First-principles data

At the PBEsol level, Co2HfGa2 [I4/mmm] (-1% uniaxial strain along [001]) shows a mean transverse strain ε_trans of 0.392 %.

At the PBE+D3(BJ) level, NbWS2Te2 [P3m1] (ε_[1-100] = +0.8%, uniaxial) shows a mean transverse strain ε_trans of -0.152 %.

At the PBE+D3(BJ) level, SnReS3Se [P3m1] (ε_[0001] = +1.2%, uniaxial) shows a mean transverse strain ε_trans of -0.104 %.

At the PBEsol level, Sr2TiMnO6 [P4/mmm] (ε_[110] = -1.2%, uniaxial) (remark: not the ground state) shows a mean transverse strain ε_trans of 0.291 %.

At the PBE level, stannite CZTS (ε_[001] = -2%, uniaxial) shows a mean transverse strain ε_trans of 0.766 %.

According to PBE, AgCuSn [I4/mmm] (ε_[110] = +1.2%, uniaxial) has a mean transverse strain ε_trans of -0.356 %.

According to PBE+D3(BJ), In3GaSe4 [P3m1] (ε_[11-20] = -1%, uniaxial) has a mean transverse strain ε_trans of 0.242 %.

At the PBEsol level, Ni6BSi2 [P-62m] (ε_[0001] = -0.8%, uniaxial) shows a mean transverse strain ε_trans of 0.313 %.